{"formula": "ferroelectric LiNbO3", "sg": "R3c", "case": "(02-21) surface", "xc": "r²SCAN", "surface energy per unit area [J m-2]": 1.2}
{"formula": "monoclinic GaCo4Fe", "sg": "C2/m", "xc": "r²SCAN", "formation energy [eV atom⁻¹]": -0.1}
{"formula": "hexagonal TaCsS2", "sg": "P6_3/mmc", "xc": "r2SCAN+rVV10", "shear modulus [GPa]": 50, "elastic modulus (E) [GPa]": 125}
{"formula": "PtW2N3", "sg": "P-6m2", "xc": "a learned potential, on a structure that the potential relaxed and DFT didn't", "volume of the MLFF-optimized structure without DFT optimization [Å3/atom]": 10.88, "MLFF formation energy E_form of the MLFF-optimised structure without DFT re-optimisation [eV atom⁻¹]": -0.304, "energy relative to competing phases from a machine-learning potential, on a geometry optimized with the potential but not with DFT [meV/atom]": 29}
{"formula": "tetragonal AlRuReSi2", "sg": "I4mm", "xc": "PBEsol", "ρ_calc [g/cm³]": 9.40, "energy relative to the most stable decomposition products [meV/atom]": -11, "DOS at the Fermi level [per eV per atom]": 0.13}
{"formula": "LiTiPt2", "sg": "Fm-3m", "xc": "PBEsol", "net spin moment [μ_B/atom]": 0.0}
{"formula": "orthorhombic AlIr2RhMgGe", "sg": "Pnma", "xc": "r²SCAN", "net spin moment [μ_B/atom]": 0.0}
{"formula": "CsY3Hf2O9", "sg": "R-3m", "xc": "r2SCAN+rVV10", "net spin moment [μ_B/atom]": 0.0}
{"formula": "tetragonal Be4ZnO5", "sg": "I-4", "xc": "r²SCAN", "net spin moment [μ_B/atom]": 0.0}
{"formula": "monoclinic AlTcGe", "sg": "C2/c", "xc": "r²SCAN", "computed band gap [eV]": 0.8}
{"formula": "triclinic Pd8AgSr7F48", "sg": "P-1", "xc": "r²SCAN", "remark": "the magnetic order is undecided", "max. atomic moment [μ_B]": 0.54, "saturation magnetization [T]": 0.01}
{"formula": "trigonal Ti2Te3S", "sg": "P-3m1", "xc": "r2SCAN+rVV10", "formation energy [eV atom⁻¹]": -1.0}
{"formula": "orthorhombic FeAsO4", "sg": "C222_1", "experimental value": "FeAsO4 (monoclinic, P21/c): density = 4.32 g/cm³ (single crystal, specific gravity)", "xc": "r²SCAN", "ρ_calc [g/cm³]": 3.33, "atomisation energy per atom [eV atom⁻¹]": 4.58}
{"formula": "Rb2SrO2", "sg": "Pbcn", "xc": "HSE06", "formation energy [eV atom⁻¹]": -1.6}
{"formula": "monoclinic Sc5Te4Se4", "sg": "P2/m", "xc": "r2SCAN+rVV10", "formation energy [eV atom⁻¹]": -1.6}
{"formula": "tetragonal TaAlO4", "sg": "I4_1md", "xc": "the study of doping limits (r2SCAN, against HSE06's band edges)", "p-type Fermi level limit above Ev [eV]": 1.69, "n-type pinning energy below the CBM [eV]": 0.30}